Calculated properties

[r2SCAN] Ni₃Te₂Se₄ (C2/m, monoclinic), (110) surface, film thickness 3.6 Å: calculated band gap = 0.00 eV
[HSE06] K5AuP2 (R-3m), (11-20) surface, 11.1 Å film: calculated band gap = 0.65 eV
[HSE06] Rb₂Li₄Ac₂Bi₃Sb (Cm, monoclinic): calculated band gap = 1.15 eV
[HSE06] WFe2Al (P4/mmm): calculated band gap = 0.00 eV
[HISS] Sc2GaSn3 (I41/amd), (001) surface, 7.5 Å film: calculated band gap = 0.00 eV
[vdW-DF-cx] Rh2Co3Ni (P3m1), (11-20) surface, 3.9 Å film: calculated band gap = 0.00 eV
[HSE06] Ca₃MgCuSe₅ (Imm2, orthorhombic): calculated band gap = 0.00 eV
[mBEEF] Ni₅AlSeS (Cmcm, orthorhombic): calculated band gap = 0.00 eV
[LDA] Mg₅ZnGa₆ (Immm, orthorhombic), (001) surface, film thickness 19.0 Å: calculated band gap = 0.00 eV
[HSE06] ZnLuAlSeTe₃ (P1, triclinic): calculated band gap = 1.85 eV
[HISS+SOC] ScAgTe2 (R3m), (11-20) surface, 6.3 Å film: calculated band gap = 1.92 eV
[PBEsol] Fe2Co4Pd3Pt3 (Cm): calculated band gap = 0.00 eV